First-principles data

Q: What does DFT-PBE give for the (0001) surface of Ta2NbCo9 [P-3m1] (6.3 Å film)?
A: The mean distance to the nearest neighbour is 2.521 Å, the distance between the film's outermost nuclei is 4.103 Å and the shortest distance between two atoms is 2.519 Å.

Task: estimate the DFT-PBEsol result for tetragonal NaLiPtH<sub>4</sub> [I-4m2] (remark: doubtful: it includes the strain energy of another functional's geometry).
Answer: energy of mixing from Na2PtH4 and Li2PtH4 in the I4/mmm structure 26.64 meV/atom

Task: estimate the DFT-PBEsol result for monoclinic Al<sub>3</sub>Ga<sub>2</sub>P<sub>3</sub>As<sub>2</sub> [Cm].
Answer: calculated widest gap near the Fermi level 1.156 eV and calculated gap between filled and empty levels 1.156 eV

Task: estimate the LDA+U result for rhombohedral Cr<sub>2</sub>F<sub>3</sub>Cl<sub>3</sub> [R3].
Answer: volume 16.2 Å³ per atom

Task: estimate the DFT-PBE result for a phosphorus-on-sulfur substitution (next to 1 Nb and 2 W) in a sheet of NbWS<sub>4</sub> (x_P = 6.25%) (remark: doubtful).
Answer: work function 5.82 eV

Q: What does DFT-PBE give for F substituting for O in ZnCr2O4 [I41/amd] (1 in 16) (remark: doubtful: the moment doesn't fit the electron count, so bands are partly filled on this k-mesh)?
A: The net spin moment of the cell is 0.888 μB and the largest spin moment on one atom is 3.048 μB.

Q: What does PBE+D3 give for a 2D sheet of trigonal SnSSe [P3m1] (4-layer slab)?
A: The cleavage energy is 0.28 J/m².

Task: estimate the DFT-PBE result for orthorhombic Cs<sub>2</sub>CuNbSe<sub>4</sub>(100) [Fddd] (5.7 Å thick film).
Answer: ionization potential 3.81 eV

Q: What does PBE0@PBE give for monoclinic zirconium(IV) oxide(001) (7.8 Å thick film)?
A: The electron affinity is 2.20 eV.
Experiment gives ZrO2 (phase not stated) an electron affinity of 2.5 eV.

Q: What does MACE-MPA-0 (machine-learned potential) give for Ga6P5N [P31m]?
A: The shear modulus (Hill average) is 41.12 GPa, the Young's modulus (Hill average) is 104.2 GPa, the highest zone-centre vibration of the computed cell is 408.5 cm⁻¹, the energy of mixing from GaN and GaP in the P63mc structure is 78.83 meV/atom, the Poisson's ratio (Hill average) is 0.267 and the Vickers hardness (empirical estimate) is 6.209 GPa.

Q: What does PBE+D3(BJ) give for a neutral sulfur antisite on the niobium site in hexagonal NbMoS<sub>4</sub> [P-6m2] (24-atom supercell)?
A: The mean outward shift of the defect site's first shell of neighbours is 0.044 Å and the largest shift of a host atom is 0.137 Å.

Q: What does r2SCAN+rVV10 give for a (100) thin film of Co<sub>4</sub>Pd<sub>3</sub> (thickness ≈ 10 Å, indexed as {211} in the underlying cubic cell, Pt substituted for the outermost Pd)?
A: The work function is 5.21 eV.

Q: What does PBE+D3(BJ) give for Sb substituting for Mo (site 2 of 2) in TiMo2NbS8 [P3m1] (1 in 6)?
A: The substitution energy is 4.58 eV.

Q: What does DFT (LDA) give for NaCl-type gadolinium monoantimonide(001) (12.2 Å thick film)?
A: The largest spin moment on one atom is 6.779 μB.

Q: What does DFT-PBEsol give for monoclinic NiCoB<sub>2</sub> [P2<sub>1</sub>/m]?
A: The energy of formation is -0.39 eV per atom.

Task: estimate the DFT-PBE result for hexagonal hafnium(III) nitride [P6<sub>3</sub>/mmc] (remark: doubtful).
Answer: mean Fermi velocity 4.981 10⁵ m/s

Q: What does DFT-PBEsol give for a (10-10) thin film of zinc telluride (ca. 7 Å thick)?
A: The electron affinity is 3.42 eV.

Q: What does DFT-PBEsol give for the neutral oxygen interstitial in tetragonal divanadium hydride [I4<sub>1</sub>/amd] (24-atom supercell)?
A: The density of states within about 0.4 eV of the Fermi level is 0.600 states/eV per atom.

Task: estimate the DFT-PBEsol result for tetragonal ordered Hf<sub>0.5</sub>Zr<sub>0.5</sub>O<sub>2</sub> [I-4m2].
Answer: calculated widest gap near the Fermi level 4.034 eV and calculated gap between filled and empty levels 4.034 eV

Task: estimate the DFT-PBEsol result for cubic Cs<sub>2</sub>PdF<sub>6</sub>(110) [Fm-3m] (6.3 Å thick film).
Answer: electron affinity 4.77 eV

Task: estimate the DFT (LDA) result for a neutral Si interstitial in HfSiS [P4/nmm] (under -1% of biaxial strain in the (001) plane, 24-atom cell).
Answer: calculated gap between filled and empty levels 0.000 eV

Task: estimate the SevenNet-l3i5+D3(BJ) (machine-learned potential) result for a neutral fluorine monovacancy in trigonal Cs<sub>2</sub>LiGaF<sub>6</sub> [P-3m1] (vs. pure elements, 30 atoms/cell).
Answer: defect formation energy 5.07 eV

Task: estimate the DFT-PBE result for a neutral Ta interstitial in Ba2LaTaO6 [C2/m] (30-atom cell, from the pure elements) (remark: doubtful: it includes the strain energy of another functional's geometry).
Answer: defect formation energy 7.60 eV

Q: What does DFT-r2SCAN give for tetragonal BiSi<sub>2</sub>NbO<sub>8</sub>(100) [I-4m2] (10.2 Å thick film)?
A: The surface energy is 0.53 J/m².